r2SCAN meta-GGA gives ZnIrBr₆ in R3̄ a D_calc of 6.059 g/cm3, a mean nearest-neighbour distance of 2.508 Å, an a-axis length of 6.388 Å, a cell parameter along the c axis of 17.14 Å and an average of the 2 shortest interatomic distances from the Br site of 2.560 Å.
DFT (PBEsol) gives Mn₄Co₈SnPb₃ in Pm3̄m (ε_[001] = +0.8%, uniaxial) a D_calc of 11.09 g/cm3, a mean nearest-neighbour distance of 2.572 Å, a minimum first-shell distance around Co of 2.553 Å, a longest center-to-vertex distance in the Co coordination polyhedron of 3.059 Å and an average transverse strain of -0.300 %.
DFT (PBEsol) predicts that TiPt₂Ni in I4/mmm has a D_calc of 15.01 g/cm3, a mean nearest-neighbour distance of 2.680 Å, an a-axis length of 3.828 Å, a cell parameter along the c axis of 7.502 Å and an average of the 12 shortest interatomic distances from the Ti site of 2.689 Å.
DFT (PBEsol) gives FeRhPt in P4/nmm a D_calc of 14.67 g/cm3, a mean nearest-neighbour distance of 2.591 Å, an a-axis length of 2.688 Å, a cell parameter along the c axis of 11.09 Å and an average of the 12 shortest interatomic distances from the Pt site of 2.716 Å.
In the lab, TaCo3 (α, Cu3Au type, Pm-3m) shows a density of 12.25 g/cm³ (X-ray density, metastable phase, X-ray diffraction). DFT (PBEsol) predicts that TaCo3 in I4/mmm has a D_calc of 12.79 g/cm3, a mean nearest-neighbour distance of 2.534 Å, an a-axis length of 3.599 Å, a cell parameter along the c axis of 14.34 Å and an average of the 12 shortest interatomic distances from the Co site of 2.542 Å.
r2SCAN meta-GGA gives TiNbNi2Al4 in Pmm2 a D_calc of 5.304 g/cm3, a mean nearest-neighbour distance of 2.533 Å, an a-axis length of 2.955 Å, a unit-cell edge length b of 4.313 Å, a cell parameter along the c axis of 8.995 Å and an average of the 12 shortest interatomic distances from the Nb site of 2.825 Å.
DFT (PBEsol) predicts that MoNiCu5 in Cm has a D_calc of 9.485 g/cm3, a mean nearest-neighbour distance of 2.492 Å, an a-axis length of 8.491 Å, a unit-cell edge length b of 2.504 Å, a cell parameter along the c axis of 7.825 Å and a cell angle beta (conventional cell) of 96.19 degrees.
DFT (PBEsol) predicts that Pt₅Cu₂Al₇ in Cmmm has a D_calc of 11.02 g/cm3, a mean nearest-neighbour distance of 2.613 Å, an a-axis length of 4.096 Å, a unit-cell edge length b of 28.72 Å, a cell parameter along the c axis of 3.307 Å and an average of the 8 shortest interatomic distances from the Pt site of 2.640 Å.
r2SCAN meta-GGA gives Nb2InSn3 in Fdd2 a D_calc of 7.933 g/cm3, a mean nearest-neighbour distance of 2.885 Å, an a-axis length of 5.706 Å, a unit-cell edge length b of 19.53 Å, a cell parameter along the c axis of 9.871 Å and an average of the 15 shortest interatomic distances from the In site of 3.409 Å.
r2SCAN meta-GGA gives ZrNiGa in P-62m a D_calc of 7.825 g/cm3, a mean nearest-neighbour distance of 2.571 Å, an a-axis length of 6.849 Å, a cell parameter along the c axis of 3.442 Å and an average of the 13 shortest interatomic distances from the Zr site of 2.933 Å.
r2SCAN meta-GGA predicts that Pb₅Sn₂Se₇ in Immm (ordered Immm structure with 48% unlike-atom pairs) has a D_calc of 7.500 g/cm3, a mean nearest-neighbour distance of 3.047 Å, an a-axis length of 4.337 Å, a unit-cell edge length b of 6.138 Å and a cell parameter along the c axis of 30.38 Å.
r2SCAN meta-GGA gives SrZrN2 in I-42d a D_calc of 4.803 g/cm3, a mean nearest-neighbour distance of 2.208 Å, an a-axis length of 5.828 Å, a cell parameter along the c axis of 8.424 Å and an average of the 4 shortest interatomic distances from the Sr site of 2.591 Å.
HSE06 hybrid DFT predicts that Cd₃PbS₂Te₂ in Pm has a D_calc of 5.680 g/cm3, a mean nearest-neighbour distance of 2.697 Å, an a-axis length of 7.401 Å, a unit-cell edge length b of 4.395 Å, a cell parameter along the c axis of 8.384 Å and a cell angle beta (conventional cell) of 112.2 degrees.
In the lab, Pt2Si (α, ZrH2 type, I4/mmm) shows a density of 15.196 g/cm³ (at 34 at.% Si, X-ray density). DFT (PBEsol) predicts that Pt₂Si (diplatinum silicide) in Fm3̄m has a D_calc of 15.23 g/cm3, a mean nearest-neighbour distance of 2.456 Å, an a-axis length of 5.671 Å and an average of the 4 shortest interatomic distances from the Pt site of 2.456 Å.
r²SCAN+rVV10 gives SnSi3O6 in R-3 a D_calc of 3.888 g/cm3, a mean nearest-neighbour distance of 1.834 Å, an a-axis length of 4.807 Å and a cell parameter along the c axis of 38.28 Å.
DFT (PBEsol) gives SrPtSbAs in P2₁/m a D_calc of 8.258 g/cm3 and a mean nearest-neighbour distance of 2.722 Å.
DFT (PBEsol) predicts that Ti₂V₃N₅ in P6̄m2 has a D_calc of 6.022 g/cm3, a mean nearest-neighbour distance of 2.058 Å, an a-axis length of 2.770 Å, a cell parameter along the c axis of 13.22 Å and an average of the 6 shortest interatomic distances from the Ti site of 2.113 Å.
DFT (PBEsol) gives BaSrYFeO₆ in F4̄3m a D_calc of 5.890 g/cm3, a mean nearest-neighbour distance of 2.086 Å, an a-axis length of 8.068 Å and an average of the 6 shortest interatomic distances from the Y site of 2.183 Å.
r2SCAN meta-GGA predicts that Pb₅ZnS₃Te₃ in P3m1 has a D_calc of 7.444 g/cm3, a mean nearest-neighbour distance of 2.920 Å, an a-axis length of 4.324 Å, a cell parameter along the c axis of 21.78 Å and an average of the 6 shortest interatomic distances from the Zn site of 2.899 Å.
Experimentally, unstrained Nb3Pt (Pm-3n) has a density of 11.5 g/cm³. r2SCAN meta-GGA gives A15 Nb₃Pt in Pm3̄n (biaxially strained by -3% in the (110) plane) a D_calc of 11.74 g/cm3, a mean nearest-neighbour distance of 2.623 Å, a minimum first-shell distance around Pt of 2.824 Å, a longest center-to-vertex distance in the Pt coordination polyhedron of 2.942 Å and a (110) out-of-plane strain of 3.030 %.
DFT (PBEsol) gives YSc2Ga3N6 in Cm a D_calc of 5.894 g/cm3, a mean nearest-neighbour distance of 2.108 Å, an a-axis length of 16.14 Å, a unit-cell edge length b of 3.110 Å, a cell parameter along the c axis of 5.536 Å and a cell angle beta (conventional cell) of 106.9 degrees.
DFT (PBEsol) gives NpCo₂ in Fd3̄m (biaxially strained by +2.25% in the (001) plane) a D_calc of 14.83 g/cm3, a mean nearest-neighbour distance of 2.518 Å, a minimum first-shell distance around Np of 2.764 Å, a longest center-to-vertex distance in the Np coordination polyhedron of 2.957 Å and a (001) out-of-plane strain of -1.865 %.
DFT (PBEsol) gives PbB₂S₄ in I422 a D_calc of 4.543 g/cm3, a mean nearest-neighbour distance of 2.085 Å, an a-axis length of 7.125 Å, a cell parameter along the c axis of 5.142 Å and an average of the 2 shortest interatomic distances from the S site of 1.927 Å.
r²SCAN+D3(BJ) predicts that C₁₀H₂I₂O₂S₂ in C2/c has a D_calc of 2.724 g/cm3, a mean nearest-neighbour distance of 1.393 Å, an a-axis length of 22.86 Å, a unit-cell edge length b of 5.710 Å, a cell parameter along the c axis of 18.27 Å and a cell angle beta (conventional cell) of 105.1 degrees.